the gas-phase dissociation GaH2(OSiMe3) → GaH(OSiMe3) + H was studied in B2GP-PLYP-D3(BJ)//ωB97X-D3(BJ) (remark: not checked against measurements), where its BDE at 0 K equals 3.26 eV. The reaction O-Ta(NMe2)4* + H2O → O-Ta(NMe2)3(OH)* + HNMe2 (co-reactant's ligand exchange; following O-H* + Ta(NMe2)5 → O-Ta(NMe2)4* + HNMe2; the grafted Ta is bonded to two O of the surface) on a-InGaZnO<sub>4</sub> with 6.9 OH/nm² (surface supercell of 1.16 nm²) was studied in transition-state theory on r2SCAN+rVV10 (remark: this method missed its lab check on barriers; a higher saddle may lie on the way; a lower path may exist; one patch of a glass that a learned potential made; the barrier may be largely the molecule's release from another site), where its log10 of the rate coefficient in s⁻¹ for crossing the barrier out of the adsorbed state at 300 °C equals 1.4 and its log10 of the rate coefficient in s⁻¹ for crossing the barrier out of the adsorbed state at 400 °C equals 3.1. the reaction N2* → 2 N* on Ru/Si-terminated CsCl-type RuSi(110) was studied in optB88-vdW//rev-vdW-DF2 (remark: not checked against measurements), where its ΔE of reaction with adsorbates at infinite separation equals 0.34 eV. the CH<sub>3</sub>C(O)O + O → CH<sub>2</sub>C(O)O + OH reaction with all species adsorbed on Ru(10-15) was studied in r2SCAN+rVV10//rev-vdW-DF2 (remark: the same calculation in rev-vdW-DF2 missed its lab check; the barrier may be too low, as DFT didn't follow the whole path), where its activation energy E<sub>a</sub> (reference: reactants adsorbed separately) equals 1.87 eV.